Calculated properties

With PBEsol ΔSCF on r2SCAN+rVV10 geometries, we obtain for a surface Si atom (bonded to H and 3 Si, and to B of the adsorbate; 0.5 Å below the adsorbate-free surface's top heavy atom) beside intact adsorbed BH3 on bare Si(100) p(2×2) surface with tilted dimers (surface coverage 0.85 nm⁻²) (remark: its lab check passed, but had no case like this; partly dissociated, with a bond stretched by over 18%) a BE(Si 2p3/2) relative to E_vac of the surface prior to adsorption (single-line experimental calibration) of 104.71 eV and a Si 2p3/2 binding energy shift relative to the substrate peak of 0.37 eV.
With PBEsol ΔSCF on r2SCAN+rVV10 geometries, we obtain for a surface Si atom (bonded to 3 O, and to O of the adsorbate; 2.3 Å below the adsorbate-free surface's top heavy atom) beside reacted N2O (turned into CH3N2O (with CH3 from the slab, on Si)) on α-cristobalite SiO2(101) with 4.9 Si-CH3 per nm² (coverage 0.61 per nm²) (remark: its lab check passed, but had no case like this; other products may be lower) a BE(Si 2p3/2) relative to E_vac of the surface prior to adsorption (single-line experimental calibration) of 107.31 eV and a Si 2p3/2 binding energy shift relative to the substrate peak of 0.09 eV.